| compound | symmetry | case | functional | result |
|---|---|---|---|---|
| NiGeO3 | C2/c | - | r2SCAN+U+rVV10 | theoretical density 5.61 g/cm³; energy above the lowest-energy combination of other phases 38 meV atom⁻¹ |
| RuO4 | C2/c | - | HSE06 | calculated VBM–CBM gap 3.5 eV |
| PrAgGa2 | R-3m | - | r2SCAN | mean atomic volume 20 Å3/atom |
| BaNbMo2Te3 | P21/m | (001) surface | RPBE | H adsorption energy (RPBE) 0.11 eV; RPBE Ead(OH) -1.333 eV; ΔE_H* − ΔE_OH* from RPBE 1.44 eV |
| Zn2GeSe4 | I-4 | - | HSE06 | calculated minimum direct band gap 2.04 eV; bandgap calculated with spin–orbit coupling (SOC) 1.90 eV; theoretical density 5.09 g/cm³; energy above the lowest-energy combination of other phases 28 meV atom⁻¹ |
| Ho2ZnS4 | Pnma | - | r2SCAN | formation energy from the elements -2.0 eV/atom |
| Bi3SbTe6 | P21/m | - | HSE06 with spin-orbit coupling | Rashba contribution to the spin texture at the conduction band edge (HSE06) 0.00 %; valley splitting at the valence band maximum (HSE06) 0.000 meV; Eg^dir − Eg (HSE06+SOC) 0.12 eV |
| TiNb2C2 | C2/c | dilute Se solute | r2SCAN | enthalpy of solution of Se substituting for C 1.41 eV; C-site substitutional solution enthalpy of Se at solute saturation 3.47 eV; volume change per Se atom substituting for C 12.3 Å^3 |
| Pd5Si | C2/m | - | PBEsol | net magnetic moment μ 0.0 μB per atom |
| Y7ScCr8Te8O48(0001) surface | P-1 | - | r2SCAN+U | ionization energy 6.2 eV |
| ZrNi4Ge2(101) surface | P42/mnm | NSP calculation | r2SCAN | surface formation energy 2.0 J/m² |
| hcp Ag(0001) surface | - | slab: large | r2SCAN | r²SCAN adsorption energy of OOH 3.86 eV |
| Ba24Te15SeO72 | P3m1 | - | r2SCAN | mean atomic volume 15 Å3/atom |
| Hf2MnSi2 | C2/m | - | r2SCAN | rigidity modulus 96 GPa; Young's modulus E 234 GPa |
| ZrTa2Al4 | I4/mmm | - | r2SCAN, from the Fermi surface | mean plasma frequency 2.24 eV |
| Ba2Cu2O3 | C2/m | - | an optimally tuned hybrid with spin-orbit coupling | calculated VBM–CBM gap 4.3 eV |
| HfZn | Pm-3m | - | r2SCAN | theoretical density 11.52 g/cm³; energy above the lowest-energy combination of other phases 6 meV atom⁻¹; crystal binding energy relative to isolated atoms 4.19 eV/atom; density of states at the Fermi level 0.23 per eV per atom |
| SiTeS | P21/c | - | r2SCAN+rVV10 | theoretical density 3.57 g/cm³; energy above the lowest-energy combination of other phases 28 meV atom⁻¹; crystal binding energy relative to isolated atoms 3.86 eV/atom |
| Nd2SiP(010) surface | Cmcm | - | the study of adsorption in HSE06+D4 (starting from r2SCAN's structures) | ΔE_O* (HSE06+D4) -1.14 eV; ΔE_S* (HSE06+D4) -2.70 eV; ΔE_O* − ΔE_S* at the HSE06-D4 level 1.555 eV |
| La5Ge4 | Pnma | - | r2SCAN+rVV10 | theoretical density 6.37 g/cm³; energy above the lowest-energy combination of other phases 13 meV atom⁻¹; crystal binding energy relative to isolated atoms 5.12 eV/atom; density of states at the Fermi level 0.31 per eV per atom |
| Nb3VSe6(0001) surface | P6322 | - | r2SCAN+rVV10 | work function φ 3.8 eV |
| Cs3Mo15Te17 | P63/m | - | r2SCAN | bulk modulus 29 GPa |
| HgCd4S5 | R3m | substitutional Cu impurity at the Hg site | r2SCAN, against HSE06's band edges | acceptor charge transition level referenced to the VBM 0.92 eV; depth of the defect's deepest level from the nearer band edge 0.59 eV |
| ZnAlSbTe(11-20) surface | P3m1 | - | r2SCAN+rVV10 | ionization energy 5.0 eV |
| Ba3(BO3)As | P63/mmc | - | r2SCAN | hydrogenic donor binding energy 130.2 meV; donor Bohr radius 4.29 Å; static dielectric constant for point-charge screening 14.1 |
| Nd4Bi3 | I-43d | - | r2SCAN | mean atomic volume 33 Å3/atom |
| Ba24CrHf5O36 | P-1 | - | r2SCANh | calculated VBM–CBM gap 2.0 eV |
| Er3CuGa3(100) surface | C2/m | - | r2SCAN | surface formation energy 1.4 J/m² |
| half-Heusler MgCuSb(331) surface | - | - | r2SCAN | surface formation energy 0.9 J/m² |
| NiBeP | F-43m | - | r2SCAN | formation energy from the elements -0.4 eV/atom |
| Cu2MgSiSe4 | I-4 | - | r2SCAN | electronic contribution to the dielectric constant from r2SCAN 7.36 |
| CuMgInTe3 | C2221 | - | HSE06 | calculated minimum direct band gap 1.52 eV; bandgap calculated with spin–orbit coupling (SOC) 1.29 eV; theoretical density 5.12 g/cm³; energy above the lowest-energy combination of other phases 12 meV atom⁻¹ |